Calculated properties

Formula & Symmetry & System & Theory & Remark & Result \\
\hline
amorphous InGaZnO_x (In/Ga/Zn molar ratio 1/4/1) & - & O vacancy (charge +1; the missing O was bonded to 1 In and 2 Ga; nearest metals Ga at 1.8 Å, Ga at 2.0 Å, In at 3.1 Å, Ga at 3.2 Å and Zn at 3.3 Å) & HSE06 & not checked against measurements; a learned potential made the glass & energy relative to the average of the two neighboring charge states (positive if this form is never stable) 1.18 eV \\
non-crystalline InGaZnO$_{4}$ & - & O atom (neighbours Zn at 1.89 Å (which has 4 O), Zn at 1.90 Å (4 O), In at 2.08 Å (5 O); 3.85 Å from the defect) at an O vacancy holding one H (charge -1; as H on metal; the missing O was bonded to 3 In and 1 Ga; nearest metals Ga at 2.0 Å, Ga at 2.2 Å, In at 2.3 Å, In at 2.3 Å and In at 2.9 Å) & HSE06 ΔSCF on r²SCAN geometries & not checked against measurements; a learned potential made the glass; metals trap two of the electrons, and in HSE06 such forms are almost never as stable as charge +1; includes a lasting rearrangement of the glass; without the cell's charged background, about 0.2 eV higher per unit of positive charge & O 1s core-level binding energy shift relative to the O average in the defect-free film -0.40 eV \\
gaseous MnO & - & name: manganese monoxide & binary-encounter-Bethe (BEB) theory on Hartree-Fock orbitals with an ωB97M-V threshold & not checked against measurements; its ionization threshold is unsure; Hartree-Fock's electronic state may differ from DFT's & maximum total EI cross section 4.62 Å²; electron impact energy at maximum σ$_{ion}$ 87 eV \\
the reaction cyclo[C(C(CH)(CH3))CHCHC(CH3)CHCH]* + O* → cyclo[C(C(C)(CH3))CHCHC(CH3)CHCH]* + OH* on Ru(0001) & - & - & rev-vdW-DF2 & not checked against measurements & reaction energy with each species adsorbed separately 0.50 eV \\
LuTe3 & Cmcm & r2SCAN structure, axes a < c < b & PBEsol & without dispersion, so weakly bound layers or chains may lie too far apart & specific Sharvin conductance, (001) plane 0.506 ×10¹⁵ S/m²; specific Sharvin conductance, (100) plane 0.505 ×10¹⁵ S/m²; specific Sharvin conductance, (010) plane 0.0225 ×10¹⁵ S/m²; specific Sharvin conductance, (110) plane 0.499 ×10¹⁵ S/m²; specific Sharvin conductance, (101) plane 0.427 ×10¹⁵ S/m²; specific Sharvin conductance, (011) plane 0.499 ×10¹⁵ S/m² \\
clean (110) surface of tungsten & - & H2O adsorbed on a full inhibitor layer of ethanol (bound by EtOH → C2H5O* + ½ H2; 6.7 per nm²), cell footprint 1.48 nm² & optB88-vdW//r²SCAN+rVV10 & r2SCAN+rVV10 missed its lab check on layers' densities and losses; includes a rearrangement of the surface & energy of molecular adsorption, with negative values meaning bound -0.37 eV \\
hydroxylated monoclinic ZrO2(-111), with 4.5 bridging OH per nm² & - & reaction O-H* + Ru(dmbd)(CO)3 → O-Ru(CO)3(dmbd·H)* (Ru(dmbd)(CO)3 = tricarbonyl(2,3-dimethylbutadiene)ruthenium), 1.33 nm² cell & rev-vdW-DF2//r²SCAN+rVV10 & r2SCAN+rVV10 missed its lab check on barriers; a higher saddle may lie on the way; a lower path may exist & reaction barrier from the adsorbed state 1.58 eV; energy of the transition state with respect to the separated reactants 0.85 eV \\
unimolecular decomposition of RuO$_{2}$F$_{2}$(g) to RuO$_{2}$F(g) and F(g) & - & - & PBE0-D3(BJ)//ωB97X-D3(BJ) & not checked against measurements & ΔE$_{diss}$(0 K) 3.06 eV \\
ZrSiO$_{4}$ & I4$_{1}$/amd, #141 & As$_\text{Zr}$ defect, under the most favourable growth conditions for the dopant, Δμ_As = -1.15 eV and Δμ_Zr = -8.81 eV relative to the elemental phases & r²SCAN with HSE06 band edges & not checked against measurements & formation energy at the VBM for charge state +1 1.66 eV; formation energy at the VBM for charge state -1 5.46 eV; defect formation energy E^f for a mid-gap Fermi level 2.23 eV \\
ordered Ge$_{0.25}$Si$_{0.75}$ & P-4m2, #115 & Pb$_\text{Ge}$ defect, ordered phase of the alloy & r²SCAN with HSE06 band edges & this method missed its lab check & only thermodynamically stable charge state 0.00 e \\
rutile GeO2 & P42/mnm & vacancy of O next to a vacancy of O, charge 0, atom: Ge with 4 O at 1.86 to 1.98 Å, 1.7 Å from the defect & r2SCAN & the vacancy's electrons may be shared out unevenly & Ge Bader charge q (ground state) 1.55 e; shift in the QTAIM atomic charge of Ge from its value in the defect-free crystal -1.03 e \\
Si(110)–SiO$_{2}$ interface & - & Si atom (bonded to 3 O at 1.61 to 1.64 Å and 1 Si at 2.38 Å; 1.1 Å from the defect's centre; 4.1 Å into the amorphous SiO2 from the interface) at an O vacancy (charge 0; 4.7 Å into the amorphous SiO2 from the interface) in a stack & HSE06 ΔSCF & atoms' shifts narrowly missed their lab check; one small model of the interface; the frozen core made Si's shifts 12% too large in test molecules; includes this model's interface dipole & BE(Si 2p) − mean BE(Si 2p inside defect-free Si) 3.06 eV \\